Calculated properties

Formula, Symmetry, Case, Functional, Result
Nb(S₂)(P₂S₆), #64, at a temperature of 300 K, r²SCAN+rVV10, lattice thermal conductivity κ_L 2.0 W/mK; lattice thermal conductivity without isotope scattering 2.0 W/mK; lattice thermal conductivity of a polycrystal with 100 nm grains 1.5 W/mK; lattice contribution to the thermal diffusivity 1.5 mm²/s; C_V 1.35 MJ/(m³ K); specific-heat-weighted anharmonic phonon linewidth in percent of frequency 1.4
Li₂VF₆, #136, at a temperature of 300 K, r²SCAN+U, lattice thermal conductivity κ_L 2.8 W/mK; lattice thermal conductivity without isotope scattering 2.8 W/mK; lattice thermal conductivity of a polycrystal with 100 nm grains 2.5 W/mK; lattice contribution to the thermal diffusivity 0.85 mm²/s; C_V 3.24 MJ/(m³ K); specific-heat-weighted anharmonic phonon linewidth in percent of frequency 6.2
Mn₂ScInO₆, #146, at a temperature of 300 K, r²SCAN+U, "lattice thermal conductivity (κ_l) along [100] 8.2 W/mK; κ_L,b 8.2 W/mK; lattice thermal conductivity κ_l in the c direction 8.5 W/mK"
Pd₂In₂O₇ pyrochlore, -, at a temperature of 300 K, DFT-r2SCAN, lattice thermal conductivity κ_L 12 W/mK; lattice thermal conductivity without isotope scattering 12 W/mK; lattice thermal conductivity of a polycrystal with 100 nm grains 5.3 W/mK; lattice contribution to the thermal diffusivity 4.4 mm²/s; C_V 2.75 MJ/(m³ K); specific-heat-weighted anharmonic phonon linewidth in percent of frequency 1.6